Computed values

When Cd(OH)Cl (cadmium hydroxide chloride) (P63mc, no. 186) is calculated with r²SCAN+rVV10, the 298 K rms displacement ⟨u_c²⟩^(1/2) of cadmium atoms is 0.183 Å, the rms vibrational amplitude of cadmium in a direction perpendicular to c at 298 K is 0.097 Å, the 298 K rms displacement ⟨u_c²⟩^(1/2) of oxygen atoms is 0.110 Å, the rms vibrational amplitude of oxygen in a direction perpendicular to c at 298 K is 0.114 Å, the 298 K rms displacement ⟨u_c²⟩^(1/2) of hydrogen atoms is 0.128 Å and the rms vibrational amplitude of hydrogen in a direction perpendicular to c at 298 K is 0.217 Å.

When Fe2InBr8 (Cm, no. 8) is calculated with r²SCAN+U+rVV10 shifted to the HSE06 gap, the absorption threshold for vertical transitions at α = 10 μm⁻¹ is 2.78 eV.

We ran r²SCAN on In2(HPO3)3 (indium(III) phosphite) (P63/m, no. 176) (calculated at 300 K) and found that its percent 4-phonon contribution to τ⁻¹ of heat-carrying phonons is 12 and its off-diagonal contribution to lattice thermal conductivity in percent is 10.

We ran r²SCAN on amorphous Sb21Se60Te19 and found that its DC dielectric constant is 19.659.

When Sc2CoAl3 (P63/mmc, no. 194) is calculated with r²SCAN, the mean spins by Hirshfeld partitioning (Co) is 0.56 μB.

We ran r²SCAN on PbSe2O5 (lead diselenite) (P21/c, no. 14) and found that its root-mean-square displacement of Pb along one axis at 298 K is 0.128 Å, its root-mean-square displacement of Se along one axis at 298 K is 0.111 Å and its root-mean-square displacement of O along one axis at 298 K is 0.145 Å.

We ran r²SCAN+rVV10 on the rhombohedral Ba2NF (10-14)/tetragonal indium sulfide (001) interface and found that its interface dipole potential step ΔV is -4.08 eV.

We ran r²SCAN on BaRuIrB2 (I-4m2, no. 119) and found that its electric field gradient Vzz at Ir is 41.6 ×10²¹ V/m², its EFG asymmetry (Ir) is 0.00, its absolute value of the nuclear quadrupole coupling constant of iridium is 822 MHz and its max. NQR freq. (Ir) is 411 MHz.

When amorphous Fe71B22Mo7 is calculated with r²SCAN (remark: a learned potential made the glass), the E-modulus is 175.559 GPa.

We ran r²SCAN with HSE06 band edges on Zn-site Co in AgZnVO4 (I-4, no. 82) (reservoirs: phases into which the host would decompose) (remark: further charges may be stable) and found that its defect formation enthalpy with the Fermi energy at midgap is 1.02 eV.

When Rb2NaNiCl6 (P-3m1, no. 164) is calculated with r²SCAN, the magnetic Curie temperature is 125 K and the energy width of the spin-wave spectrum is 214 meV.

When Nb9Te8 (P1, no. 1) is calculated with r²SCAN, the elastic stiffness constant C56 is -1.6 GPa.

We ran r²SCAN with HSE06 band edges on La on Ba's site in Ba2DySbO6 (Fm-3m) (in the growth that favours it most) (remark: further charges may be stable) and found that its defect formation enthalpy with the Fermi energy at midgap is 0.50 eV.

We ran r²SCAN on Au-197 Mossbauer data on Mg2PdAgAu4 (P4/mmm, no. 123) and found that its quadrupole splitting (QS) at the Au site is 0.81 mm/s, its electric field gradient Vzz at Au is 6.71 ×10²¹ V/m² and its EFG asymmetry (Au) is 0.94.

When a neutral missing Ga atom in ordered Ga0.5Al1.5O3 (P-1, no. 2) (Ga-rich conditions) is calculated with r²SCAN, the ΔEf without atomic relaxation is 10.35 eV.

We ran HSE06+SOC on holes in SrZnSi (P63/mmc) and found that its Seebeck coefficient S at T = 900 K and doping concentration 1e+19 cm⁻³ is 3 μV K⁻¹.

When Sr(H2PO2)2 (strontium phosphinate) (C2/c, no. 15) (calculated at 300 K) is calculated with r²SCAN+rVV10, the a-axis κph within one 100 nm crystallite is 0.76 W m⁻¹ K⁻¹, the intragrain lattice thermal conductivity along b for a grain size of 100 nm is 3.4 W m⁻¹ K⁻¹ and the grain-interior phonon thermal conductivity parallel to c at 100 nm grain size is 3.4 W m⁻¹ K⁻¹.

We ran r²SCAN+rVV10 with HSE06 band edges on a tetragonal zinc antimonate (100)/tetragonal yttrium pyrogermanate (001) stack and found that its hole barrier from ZnSb2O6 into Y2Ge2O7 is -0.35 eV and its electron barrier from Y2Ge2O7 into ZnSb2O6 is -3.36 eV.

We ran r²SCAN+SOC on FeCu3 (P4/mmm, no. 123) and found that its MAE density is 0.47 MJ/m³ and its E_MAE is 0.14 meV per magnetic atom.

When the (001) surface of VTe (P4/nmm) (ending in Te over 2 V, from the bulk band edges) is calculated with HSE06, the surface electron affinity is 4.38 eV.

We ran r²SCAN+SOC on ScCo3B2 (P6/mmm, no. 191) and found that its Sc orbital moment for magnetization along the c axis is -0.001 μB, its Co orbital moment for magnetization along the c axis is 0.018 μB and its Sc orbital moment for magnetization along [120] is -0.002 μB.

When an O-on-F antisite in Sr3B6O11F2 (P21, no. 4) (2a (0.34, 0.44, 0.9), allowed μi giving the lowest defect ΔHf) is calculated with r²SCAN with HSE06 band edges, the defect formation enthalpy with the Fermi energy at midgap is 0.25 eV.

We ran r²SCAN+rVV10 on the rhombohedral aluminum fluoride (0001)/monoclinic tantalum pentoxide (100) interface and found that its work of separation per unit area is 1.27 J/m2 and its interface dipole potential step ΔV is 1.93 eV.

When ScNi4 (C2/m, no. 12) is calculated with r²SCAN+SOC, the MAE density is 0.096 MJ/m³, the E_MAE is 0.0093 meV per magnetic atom, the magnetocrystalline anisotropy field μ₀H_A is 1.2 T and the magnetic hardness parameter κ is 1.70.

We ran r²SCAN+SOC on positive charge carriers (holes) in Li2Ti3O7 (lithium trititanate) (P21/m, no. 11) (remark: The holes are so heavy that they may hop rather than move in bands, which the calculation assumes) and found that its largest ratio of power factor to scattering time at 900 K is 14 ×10¹⁰ W/(m K² s).

When CrSe2 (P63/mmc) is calculated with r²SCAN+SOC, the MAE density is -1.52 MJ/m³ and the E_MAE is -0.57 meV per magnetic atom.

We ran r²SCAN on CaYPtSi3 (Imm2, no. 44) and found that its electric field gradient Vzz at Pt is 46.4 ×10²¹ V/m² and its EFG asymmetry (Pt) is 0.12.

We ran r²SCAN with HSE06 band edges on Y2In/β-Ga2O3 (100) (remark: this method failed its lab check) and found that its n-type SBH is 0.09 eV.

When LaIr2Sn2 (I4/mmm, no. 139) is calculated with r²SCAN, the absolute value of the nuclear quadrupole coupling constant of iridium is 126 MHz and the max. NQR freq. (Ir) is 62.9 MHz.

We ran r²SCAN on Au-197 Mossbauer data on PdAg4Au4 (I4/mmm, no. 139) and found that its quadrupole splitting (QS) at the Au site is 0.59 mm/s, its electric field gradient Vzz at Au is 5.05 ×10²¹ V/m² and its EFG asymmetry (Au) is 0.79.

We ran r²SCAN+rVV10 shifted to the HSE06 gap on SbICl4 (P1, no. 1) and found that its absorption coefficient at 589 nm from direct transitions is 22 per μm.

When PdPt4InGe (P4/mmm, no. 123) is calculated with r²SCAN, the electric field gradient Vzz at Pt is -6.53 ×10²¹ V/m² and the EFG asymmetry (Pt) is 0.72.